{"formula": "NaZn4P3", "sg": "R-3m", "xc": "r²SCAN", "ion-clamped dielectric constant": 9.82, "minimum optical phonon frequency at q = 0 [cm⁻¹]": 47, "frequency of the highest optical mode at the Γ point (LO–TO splitting included) [cm⁻¹]": 363}
{"formula": "Ba4OI3Cl3", "sg": "P6_3mc", "xc": "r²SCAN", "ion-clamped dielectric constant": 3.49}
{"formula": "LiTcO4 (lithium pertechnetate)", "sg": "Fd-3m", "xc": "r²SCAN", "ion-clamped dielectric constant": 2.88, "minimum optical vibrational frequency [cm⁻¹]": 95, "frequency of the highest optical mode at the Γ point (LO–TO splitting included) [cm⁻¹]": 993, "frequency of Li vibrating in phase with its periodic images [cm⁻¹]": 317}
{"formula": "Pr3Sc2Ga3O12 garnet", "xc": "r²SCAN", "ion-clamped dielectric constant": 4.00, "minimum optical vibrational frequency [cm⁻¹]": 85, "frequency of the highest optical mode at the Γ point (LO–TO splitting included) [cm⁻¹]": 710, "maximum principal refractive index n_max": 2.00, "largest principal component of the Born dynamical charge on scandium [e]": 4.16}
{"formula": "Cs2OsWO8", "sg": "I-42m", "xc": "r²SCAN", "ion-clamped dielectric constant": 3.05, "minimum optical phonon frequency at q = 0 [cm⁻¹]": -71, "frequency of the highest optical mode at the Γ point (LO–TO splitting included) [cm⁻¹]": 1007}
{"formula": "Ba2ZrTiS6", "sg": "P21/c", "xc": "r²SCAN", "ion-clamped dielectric constant": 11.34}
{"formula": "RbTaMoO6", "sg": "P1", "xc": "r²SCAN", "ion-clamped dielectric constant": 4.36, "minimum optical vibrational frequency [cm⁻¹]": 20, "frequency of the highest optical mode at the Γ point (LO–TO splitting included) [cm⁻¹]": 962, "largest principal component of the Born dynamical charge on molybdenum [e]": 10.53, "maximum principal refractive index n_max": 2.13}
{"formula": "LuTeI", "sg": "Cmcm", "xc": "r²SCAN", "ion-clamped dielectric constant": 5.55}
{"formula": "BaSe3 (barium triselenide)", "sg": "P-42_1m", "xc": "r²SCAN", "ion-clamped dielectric constant": 7.26}
{"formula": "CsNaHfF6", "sg": "P6_3mc", "xc": "r²SCAN", "ion-clamped dielectric constant": 1.94}
{"formula": "LiSnP", "sg": "R3m", "xc": "r²SCAN", "ion-clamped dielectric constant": 8.52, "minimum optical vibrational frequency [cm⁻¹]": 193, "frequency of the highest optical mode at the Γ point (LO–TO splitting included) [cm⁻¹]": 363, "frequency of Li vibrating in phase with its periodic images [cm⁻¹]": 255}
{"formula": "FeSbSe", "sg": "P2_1/c", "xc": "r²SCAN", "ion-clamped dielectric constant": 23.68, "minimum optical vibrational frequency [cm⁻¹]": 98, "frequency of the highest optical mode at the Γ point (LO–TO splitting included) [cm⁻¹]": 348, "maximum principal refractive index n_max": 4.92, "mean Born effective charge Z* of iron [e]": -5.92}
{"formula": "NbO2(OCN)", "sg": "P21", "xc": "r²SCAN", "ion-clamped dielectric constant": 3.72}
{"formula": "TlCa2AsTe4", "sg": "Cm", "xc": "r²SCAN", "ion-clamped dielectric constant": 15.51}
{"formula": "KAsF6", "sg": "R3m", "xc": "r²SCAN", "ion-clamped dielectric constant": 1.80}
{"formula": "Tl2ZrCl6", "sg": "P21/c", "xc": "r²SCAN", "ion-clamped dielectric constant": 3.80}
{"formula": "Na11Te4F3", "sg": "I-4m2", "xc": "r²SCAN", "ion-clamped dielectric constant": 3.85, "minimum optical vibrational frequency [cm⁻¹]": 39, "frequency of the highest optical mode at the Γ point (LO–TO splitting included) [cm⁻¹]": 299, "frequency of Na vibrating in phase with its periodic images [cm⁻¹]": 165}
{"formula": "Na2TiTeO6", "sg": "R3", "xc": "HSE", "ion-clamped dielectric constant": 3.32, "minimum optical phonon frequency at q = 0 [cm⁻¹]": 159, "frequency of the highest optical mode at the Γ point (LO–TO splitting included) [cm⁻¹]": 765}
{"formula": "NaBaCoH6", "sg": "F-43m", "xc": "r²SCAN", "ion-clamped dielectric constant": 3.53, "minimum optical phonon frequency at q = 0 [cm⁻¹]": 117, "frequency of the highest optical mode at the Γ point (LO–TO splitting included) [cm⁻¹]": 1799}
{"formula": "monoclinic sodium hexachlorozirconate(IV)", "xc": "r²SCAN", "ion-clamped dielectric constant": 2.90, "minimum optical vibrational frequency [cm⁻¹]": 34, "frequency of the highest optical mode at the Γ point (LO–TO splitting included) [cm⁻¹]": 350, "frequency of Na vibrating in phase with its periodic images [cm⁻¹]": 129}
{"formula": "RhAsS", "sg": "P213", "xc": "r²SCAN", "ion-clamped dielectric constant": 16.89, "minimum optical phonon frequency at q = 0 [cm⁻¹]": 146, "frequency of the highest optical mode at the Γ point (LO–TO splitting included) [cm⁻¹]": 383, "Pekar factor 1/ε∞ − 1/ε_0": 0.0097}
{"formula": "Pb2SnF6", "sg": "Pmc2_1", "xc": "r²SCAN", "ion-clamped dielectric constant": 3.50}
{"formula": "Na3Y(BO3)2", "sg": "P2_1/c", "xc": "r²SCAN", "ion-clamped dielectric constant": 2.73, "minimum optical phonon frequency at q = 0 [cm⁻¹]": 6, "frequency of the highest optical mode at the Γ point (LO–TO splitting included) [cm⁻¹]": 1388, "average frequency ω_avg of the polar lattice vibrations [cm⁻¹]": 6}
{"formula": "β-salt of tartar", "xc": "HSE", "ion-clamped dielectric constant": 2.20, "minimum optical phonon frequency at q = 0 [cm⁻¹]": 65, "frequency of the highest optical mode at the Γ point (LO–TO splitting included) [cm⁻¹]": 1554}